Compound  Space group  Theory  Magnetic moment [Bohr magnetons per atom]
Ti2Be17  R-3m  DFT (r2SCAN)  0.00
NaCoPtO4  P4122  DFT (r2SCAN)  0.00
Bi2CoCrO6  R3  r²SCAN+U  0.30
FeCrF6  P312  r²SCAN+U  0.25